formula	symmetry	case	method	remark	result
H⁻ formation from gaseous HfH2F2 by electron-induced ion-pair dissociation, leaving HfHF2⁺	-	-	r2SCAN-D4//ωB97X-D3(BJ)	not checked against measurements	thermodynamic energy threshold E_thr at 0 K 10.36 eV
a-InGaZnO4 (cooling rate 270 K/ps)	-	20 non-hydroxyl O atoms (those within 4 Å of the defect) at an O vacancy holding two H (charge +2; as one H on metal and a hydroxyl; the missing O was bonded to 2 Ga and 1 Zn; nearest metals Ga at 1.8 Å, Zn at 1.9 Å, Ga at 2.4 Å, In at 2.8 Å and Zn at 3.6 Å)	r2SCAN	not checked against measurements; a learned potential made the glass; includes a lasting rearrangement of the glass; without the cell's charged background, about 0.2 eV higher per unit of positive charge	site-averaged initial-state O 1s CLBE shift relative to the same sites without the defect 0.05 eV
Y3NiAl3Ge2	P-62m	r2SCAN structure	r2SCAN + Boltzmann transport with a constant mean free path	this method missed its lab check; a component's sign depends on the scattering that is assumed; the bands' parts of the mean Hall coefficient nearly cancel, so unequal scattering could change even its sign	low-field ordinary Hall constant at 295 K for a field applied along the a direction (positive if hole-like) -0.419 ×10⁻¹⁰ m³/C; ordinary Hall coefficient R0 in the low-field limit (T = 295 K, H ∥ c, negative for electrons) -1.25 ×10⁻¹⁰ m³/C; ordinary ⟨RH⟩ (295 K, B → 0, orientation average) -0.695 ×10⁻¹⁰ m³/C
trigonal Te	P3121	Sb on Te's site	r2SCAN+rVV10 with HSE06 band edges + a hydrogenic model with r2SCAN's band mass	an unsure finite-size correction; spin-orbit coupling matters here, and is left out; this method missed its lab check	(0/−) charge transition level above the VBM 0.00 eV; (0/−) charge transition level below the CBM 0.61 eV
indium gallium oxide (amorphous, 3 In per 1 Ga)	-	In atom (bonded to 5 O at 2.04 to 2.25 Å) (the higher in coupling of 2 such), defect-free, quenched sample 1	HSE06 on r2SCAN geometries	such values missed their lab check, which had only other elements; a learned potential made the glass	¹¹⁵In C_Q 251 MHz
perovskite-type SrTiO3 in which calcium replaces 4 of the strontium atoms in 8 formula units	-	one quasi-random cell, (001) film clamped to the lattice of SrRuO3, space group Pm	LDA	not checked against measurements; the perovskite cell's tilts and polarity may come from its cation order; for one orientation of the dopants	strain energy relative to the unstrained cell 9.4 meV per formula unit
SiI3N(CH3)2_ads → SiI2N(CH3)2_ads + I_ads on silicon-terminated Mo3Si(110)	-	-	harmonic transition-state theory on optB88-vdW//rev-vdW-DF2	the same calculation in rev-vdW-DF2 missed its lab check on barriers; an adsorbate has partly split; DFT didn't follow the whole path	log10 kf(200 °C) in s⁻¹ 10.0; log10 kf(300 °C) in s⁻¹ 10.7; log10 kf(400 °C) in s⁻¹ 11.2
post-reaction complex of the ligand exchange AlH(CH3)2 + AlI3 → AlH(CH3)I + Al(CH3)I2 in the gas phase	-	singlet	r2SCAN-D4//ωB97X-D3(BJ)	not checked against measurements	ΔH(298 K) relative to separated reactants -149.7 kJ/mol
Al(C2H5)F2 on Al/Ni-terminated NiAl(110)	-	-	detailed balance with unit sticking on rev-vdW-DF2	this method missed its lab check on binding energies	log10 k_des (s⁻¹) at 200 °C -0.8; log10 k_des (s⁻¹) at 300 °C 2.5; log10 k_des (s⁻¹) at 400 °C 4.7
bare Mo(110)	-	Si atom (in Cl3Si; bonded to 3 Cl, and to 2 Mo of the surface) of the adsorbed product of the step SiCl4 → SiCl3* + Cl*, coverage 0.89 per nm²	r2SCAN ΔSCF on r2SCAN+rVV10 geometries	not checked against measurements; the product may have lower forms	EB(Si 2p3/2) + Φ(adsorbate-free surface) − EB(Si 2p3/2 of Si bonded to 4 Cl in gas-phase SiCl4) -4.38 eV; initial-state contribution to ΔCEBE(Si 2p3/2) w.r.t. Si bonded to 4 Cl in an isolated SiCl4 molecule, with the work function φ of the adsorbate-free slab added -1.21 eV; screening contribution to the Si 2p3/2 binding energy shift with respect to Si bound to 4 Cl in gaseous SiCl4, with the work function of the adsorbate-free surface added -3.17 eV
imidazole adsorbed on hydroxylated monoclinic ZrO2(-111), with 4.5 bridging OH per nm²	-	coverage 0.75 per nm², intact	RPBE-D3//r2SCAN+rVV10	not checked against measurements	E_ads (negative for stable adsorption) -1.11 eV
wurtzite GaN with Mg on 33.3% of the cation sites and Ta on 16.7% of the cation sites	-	stress-free, one quasi-random Ga24Mg16Ta8N48 cell, uniform polarization reversal through the layered hexagonal structure	LDA	the same calculation in r2SCAN+rVV10 missed its lab check; real films switch at far lower fields	homogeneous-switching coercive field from the path's steepest slope, forward 9.9 MV/cm; intrinsic coercive field from the maximum slope of the switching path, backward 12.6 MV/cm